## α-tin monoxide [P4/nmm, no. 129], free-standing 2D crystal, 3 layers
r2SCAN+rVV10 results
ionization potential: 4.44 eV
experimental value: SnO (P4/nmm): ionisation energy = 4.65 eV (film, p-type, measured in air, photoelectron spectroscopy in air)

## ordered Mg$_{0.2}$Zn$_{0.8}$Te (11-20) [R3m, no. 160], 8.8 Å film
RPBE results
ionization potential: 5.29 eV

## ordered SnSe$_{0.5}$S$_{1.5}$ [P-3m1, no. 164], free-standing 2D crystal, 3 layers
vdW-DF-cx results
ionization potential: 6.41 eV

## InGaAsSb (11-20) [R3m, no. 160], 4.4 Å film
PW91 results
ionization potential: 5.02 eV

## moganite (silica) [C2/c, no. 15], (0 0 1) surface, 13.7 Å film
LDA results
ionization potential: 7.36 eV
experimental value: SiO2 (amorphous): ionisation energy = 9.4 eV

## rock-salt silver chloride (1 1 0), 9.6 Å film
PBE+D3 results
ionization potential: 5.43 eV
experimental value: AgCl (Fm-3m): ionisation energy = 6 eV (photoemission threshold)

## ordered Mg$_{0.5}$Zn$_{0.5}$Se (11-20) [R3m, no. 160], 4.1 Å film
PBE+D3(BJ) results
ionization potential: 6.10 eV

## alpha-quartz germanium dioxide (0001) [P3$_1$21, no. 152], 9.5 Å film
LDA results
ionization potential: 8.54 eV

## w-aluminum nitride (10-10), 8.1 Å film
PBEsol results
ionization potential: 5.72 eV
experimental value: AlN (P63mc): ionisation energy = 9.5 eV (air-exposed epitaxial film, unchanged after sputter and anneal, synchrotron ARUPS)

## zinc-blende GaAs [F-43m], (110) surface, 6.1 Å film
PBE results
ionization potential: 5.02 eV
experimental value: ionisation energy = 5.5 eV (zinc blende, single crystal, (110) face, cleaved in UHV)

## Sn$_2$Ge$_4$Se$_3$Te$_3$ (0 1 0) [Cm, no. 8], 12.5 Å film
HSE06@PBE results
ionization potential: 4.71 eV

## ScSbSe$_2$Te [R3m, no. 160], free-standing 2D crystal, 1 layer
r2SCAN results
remark: doubtful
ionization potential: 5.91 eV

## α-tungsten trioxide (1 0 0) [P4/ncc, no. 130], 13.4 Å film
PBE results
ionization potential: 8.61 eV

## GeSb$_2$S$_2$Te$_2$ [R3m, no. 160], free-standing 2D crystal, 2 layers
LDA results
remark: doubtful
ionization potential: 6.31 eV

## SiGeC2, sheet
HSE06 results
ionization potential: 5.40 eV

## In$_2$BPSb$_2$ (11-20) [P3m1, no. 156], 8.4 Å film
PBEsol results
ionization potential: 4.60 eV

## NaCoF$_4$ (0 1 0) [Cmmm, no. 65], 14.2 Å film
PBEsol results
ionization potential: 7.17 eV

## Mg$_3$Cd$_3$S$_3$Te$_2$Se (10-10) [P31m, no. 157], 13.0 Å film
PBE results
ionization potential: 5.95 eV

## ordered MoSe$_{0.5}$S$_{1.5}$, free-standing 2D crystal
PBEsol results
ionization potential: 5.76 eV

## GaAl4P5 [R3m], (11-20) surface, 3.9 Å film
HSE06 results
ionization potential: 6.45 eV

## GeSb2SeTe3, neutral Se vacancy in a sheet, 28-atom cell
LDA results
remark: doubtful
ionization potential: 4.44 eV

## wurtzite aluminum phosphide (10-10), 10.0 Å film
MS2 results
ionization potential: 5.95 eV

## SnPtS2Se2 [P2/m], sheet, 1 layer
r2SCAN+D3(BJ) results
ionization potential: 6.25 eV

## hafnium oxide (0 1 0) [P2$_1$2$_1$2, no. 18], 7.7 Å film
PBEsol results
ionization potential: 3.79 eV